{"formula": "extra O atom at an interstitial site near the amorphous ZrO2/amorphous Al2O3 interface", "case": "z = 5.3 Å into a-ZrO2 (z = 0 at interface 1), nearest bonded atoms 3 Zr at q = +2 and 3 Zr at q = -2", "xc": "DFT-HSE06", "remark": "one site in one model; not converged with the cell's size; its depth differs with its charge; this method missed its lab check", "defect effective U parameter centered on charge state -1 [eV]": -1.19}
{"formula": "P-4m2 Si3Ge with 7.5×10²⁰ V atoms/cm³ occupying 2.08% of the Si positions", "case": "ordered alloy, neutral dopant supercell, mm2 site bonded to 2 Si and 2 Ge, cell not relaxed after doping (undoped r2SCAN lattice), no spin-orbit", "xc": "HSE06 on r²SCAN geometries", "remark": "not checked against measurements; another form is close in energy, and other methods may prefer it", "band centre of the majority-spin V d states in the conduction band above the VBM [eV]": 1.34, "low-energy edge of the majority-spin vanadium d level in the conduction band, referenced to the valence band top [eV]": 0.98, "upper edge of the majority-spin V d band in the conduction band, above the VBM [eV]": 1.82, "filling fraction of the majority-spin V d state in the conduction band [%]": 0.0, "share on V of the majority-spin V d level in the conduction band [%]": 57}
{"formula": "Ge", "case": "Ga–In complex (Ga_Ge–In_Ge), spin-polarized, total moment 0 μB at charge state 0 and 1 μB at charge state -1", "xc": "HISS", "remark": "the pair isn't bound at some charges; such values missed their lab check", "photon energy of vertical emission on electron capture at charge 0, if radiative [eV]": 0.57, "vertical defect-to-conduction-band transition energy, initial charge -1 [eV]": 0.97, "vertical transition energy for radiative hole capture, initial charge state -1 [eV]": 0.09, "vertical excitation energy from the VBM to the defect level, initial charge state 0 [eV]": 0.49}
{"formula": "wurtzite AlN with 25% Y on the cation sublattice, the Y atoms occupying only every other basal plane", "case": "mechanically free, Al36Y12N48 cell, lowest of the unconstrained pathways found for reversing the polarization of 48 formula units", "xc": "HSE06 on r²SCAN+rVV10 geometries", "calculated band gap (at the transition state) [eV]": 3.7}
{"formula": "clean β-Si3N4(0001) surface", "case": "Si atom (in F3Si; bonded to 3 F, and to N of the surface) of reacted SiF4 (split into F3Si (on N and Si) and F (on Si)), surface coverage 0.67 nm⁻²", "xc": "r²SCAN+rVV10", "remark": "the surface is metastable, as it has a lower form; other products may be lower", "minimum bond distance r_min(Si–F) [Å]": 1.55, "distance from Si to its farthest bonded F neighbor [Å]": 1.68, "distance from adsorbate Si to the bonded surface N atom [Å]": 1.67, "vertical position with respect to the top non-H surface atom prior to adsorption [Å]": 1.2}
{"formula": "metathesis reaction TiH2Br2 + SiH4 → TiH3Br + SiH3Br in the gas phase", "xc": "collision-limit rate theory on CCSD(T)//ωB97X-D3(BJ)", "remark": "not checked against measurements; no saddle was found, and the real rate may be far lower; the pair may lose H2 instead", "log10 of an upper limit on the rate constant (cm³ molecule⁻¹ s⁻¹) at 100 °C in the high-pressure limit": -27.9, "log10 of an upper limit on the rate constant (cm³ molecule⁻¹ s⁻¹) at 200 °C in the high-pressure limit": -23.8, "log10 of an upper limit on the rate constant (cm³ molecule⁻¹ s⁻¹) at 300 °C in the high-pressure limit": -21.1, "log10 of an upper limit on the rate constant (cm³ molecule⁻¹ s⁻¹) at 400 °C in the high-pressure limit": -19.2}
{"formula": "diffusion of the pair of substitutional Ru and a vacancy on Al sites along the Σ3 (112)[1-10] symmetric tilt grain boundary in L12 Al3Sc", "xc": "RPBE", "remark": "not checked against measurements", "migration energy along [1-10] [eV]": 1.35, "migration energy along [11-1] [eV]": 1.57, "lowest-direction migration energy relative to bulk [eV]": -0.48, "migration barrier in the easiest direction minus the bulk's, plus the segregation energy [eV]": -0.81}
{"formula": "baddeleyite-type HfO2", "case": "Sc–Cu complex (Sc_Hf–Cu_i), spin-polarized, total moment 1 μB at charge state +1 and 0 μB at charge state 0", "xc": "DD-r²SCAN", "remark": "the host also self-traps holes; such values missed their lab check", "PL band width W(0 K) for hole capture by the 0 state [eV]": 0.50}
{"formula": "gaseous CdBr2", "case": "name: cadmium dibromide", "xc": "G0W0@ωB97X-D3(BJ)//ωB97X-D3(BJ)", "remark": "not checked against measurements", "binding energy of the occupied level numbered 2 from the HOMO, degenerate sets counted once [eV]": 11.1, "binding energy of the occupied level numbered 3 from the HOMO, degenerate sets counted once [eV]": 11.7, "binding energy of the occupied level numbered 4 from the HOMO, degenerate sets counted once [eV]": 12.6, "binding energy of the occupied level numbered 5 from the HOMO, degenerate sets counted once [eV]": 19.2, "binding energy of the occupied level numbered 6 from the HOMO, degenerate sets counted once [eV]": 19.5, "binding energy of the occupied level numbered 7 from the HOMO, degenerate sets counted once [eV]": 23.8}
{"formula": "amorphous In-Zn oxide (In:Zn = 1:2)", "case": "O atom (bonded to 4 Zn; 3.85 Å from the defect) at two interstitial H from a split H2 (charge 0; as one H on metal and a hydroxyl; the metals nearest to either H are Zn at 1.6 Å, Zn at 2.4 Å, Zn at 2.4 Å, Zn at 2.5 Å and In at 2.6 Å)", "xc": "HSE06 on r²SCAN geometries", "remark": "such values missed their lab check; a learned potential made the glass", "electric quadrupole coupling constant C_Q of the O-17 nucleus [MHz]": -2.62}
{"formula": "gaseous SnH3(NHMe)", "case": "name: trihydrido(methylamido)tin", "xc": "G0W0@ωB97X-D3(BJ)//ωB97X-D3(BJ)", "binding energy of the occupied level numbered 1 from the HOMO, degenerate sets counted once [eV]": 9.0}
{"formula": "clean GaAs (110) facet", "case": "reaction AsH3(g) → AsH2* + H* (dissociative adsorption; AsH2 goes to the Ga atom and H to the Bi atom) at two bonded surface atoms (bare Ga and bare Bi), A = 1.35 nm² per surface cell", "xc": "r²SCAN+rVV10", "zero-point vibrational energy (ZPVE) correction to the barrier height, measured from the adsorbed state [eV]": -0.10, "zero-point energy correction to the transition-state energy relative to the separated reactants [eV]": -0.03, "ZPE correction to the adsorption energy of the unreacted adsorbed state [eV]": 0.06, "ΔZPE of reaction (separated reactants → product) [eV]": 0.00}